bare (100) face of TiN, surface Ti atom (bonded to 5 N, and to N of the adsorbate; 0.1 Å below the adsorbate-free surface's top heavy atom) beside intact adsorbed N2, adsorbate coverage of 0.86 per nm² by RPBE ΔSCF on r²SCAN+rVV10 geometries (remark: its lab check passed, but had no case like this; its calibration, in a metal, may not carry over) → Ti 2p3/2 XPS peak position on a Fermi-referenced binding-energy scale calibrated with one measured line 454.69 eV
bare TiSi2 (001) substrate (C54 phase), surface Ti atom (bonded to 8 Si, and to 5 C of the adsorbate; 0.5 Å above the adsorbate-free surface's top heavy atom) beside reacted Pt(MeCp)Me3 (split into C3H9Pt (on Si and Ti) and C6H7 (on Ti)), adsorbate coverage of 0.64 per nm² by PBEsol ΔSCF on r²SCAN+rVV10 geometries (remark: its lab check passed, but had no case like this; the thin slab distorts; the surface is metastable, as it has a lower form; its calibration, in a metal, may not carry over; other products may be lower) → Ti 2p3/2 XPS peak position on a Fermi-referenced binding-energy scale calibrated with one measured line 454.24 eV